Simulation summary

| crystal | symmetry | system | functional | remark | result |
|---|---|---|---|---|---|
| Al2PAs | R-3m | (11-20) surface, 3.6 Å film | HSE06 | - | EA 4.2 eV |
| Zr2CuZn6 | - | film, in (0001) orientation,, about 11 Å thick (on the ordered crystal's own axes), with Ag for the outermost Zn | N12 | - | work function φ 4.1 eV |
| Na2Mn3Cl8 | R-3m | - | r²SCAN | - | calculated widest gap in the density of states around EF 3.061 eV; calculated highest occupied to lowest unoccupied eigenvalue gap 3.061 eV |
| YNi2Al3 | P6/mmm | neutral Y vacancy (18-fold site), 36-atom cell, from the pure elements | r²SCAN+SOC | - | formation energy 4.4 eV |
| tungsten monoboride | C2/c | In substitutional on W (In(W)), 1 in 14 | PBEsol | - | density of states within about 0.4 eV of the Fermi energy 0.377 states/eV per atom |
| PdTe5 | P2/m | (100) surface, 5.1 Å film | r²SCAN+SOC | - | work function φ 4.9 eV |
| La4GaSb | C2/c | (100) surface, 8.2 Å film | HSE06 | - | calculated energy band gap 0.0 eV |
| AlB2-type ScB2 | P6/mmm | - | LAK | - | density of states within about 0.4 eV of the Fermi energy 0.254 states/eV per atom |
| PdAuNiSn2 | P3m1 | (11-20) surface, 4.4 Å film | PBEsol | doubtful | density of states within about 0.2 eV of the Fermi energy 0.589 states/eV per atom |
| Mg4Co | C2/c | - | PBEsol | - | magnetic moment per atom 0.2 Bohr magnetons per atom |
| Sn2GeSi | Cm | - | PBEsol | - | unit-cell parameter a 22.11 Å; cell length b 4.269 Å; cell length c 7.020 Å |
| AuCu4Zn4 | I4/mmm | - | HSE06 | - | mean atomic volume 14 Å^3/atom |
| L12 MnPt3 | Pm-3m | Nb substituting for Pt, 1 in 24 | r²SCAN+rVV10 | doubtful | cell spin magnetic moment 35.66 μB |
| CaAgBi | P63mc | (10-10) surface, 16.7 Å film | BEEF-vdW | - | work function φ 4.2 eV |
| Cu2HfSeS2 | P21/m | - | r²SCAN | - | hole conductivity effective mass (directional harmonic mean) 0.524 mₑ; median photon energy of the optical transitions 4.091 eV; ΔE_mix vs. P21/m Cu2HfS3 and P21/m Cu2HfSe3 7.929 meV/atom |
| Pb4Sn3S6Se | Cm | Au substitutional on Pb (Au(Pb)) (site 1 of 4), 1 in 12 | optB88-vdW | - | calculated widest gap in the density of states around EF 0.465 eV; calculated highest occupied to lowest unoccupied eigenvalue gap 0.000 eV |
| InGa4AlP6 | Pmm2 | neutral vacancy on the Ga sublattice (V(Ga)) (site 2 of 4), 24-atom cell | MS0 | - | calculated widest gap in the density of states around EF 1.549 eV; calculated highest occupied to lowest unoccupied eigenvalue gap 0.000 eV |
| B2 MnPd | Pm-3m | Sn substituting for Pd, 1 in 16 | r²SCAN | not the ground state; doubtful | substitution energy 1.1 eV |
| LaRuGe | P4/nmm | - | PBEsol | - | density of states within about 0.4 eV of the Fermi energy 0.711 states/eV per atom |
| BaNi3 | R-3m | (11-20) surface, 8.1 Å film | SevenNet-l3i5 (machine-learned potential) | - | surface energy 0.9 J/m^2 |
| Pd2CuIn4 | R-3m | - | r²SCAN | - | E_f -0.3 eV per atom |
| CdInPSe | R3m | - | r²SCAN+D4 | - | hole conductivity effective mass (directional harmonic mean) 0.184 mₑ |
| tetragonal bismuth oxychloride | P4/nmm | neutral vacancy on the Cl sublattice (V(Cl)), 24-atom cell | rev-vdW-DF2 | doubtful: the moment doesn't fit the electron count, so bands are partly filled on this k-mesh | cell spin magnetic moment 0.835 μB; largest local spin magnetic moment μ_spin 0.048 μB |
| CrRuIrGa | - | (110) film, about 10 Å thick, with V for the outermost Cr | PBEsol | - | work function φ 4.9 eV |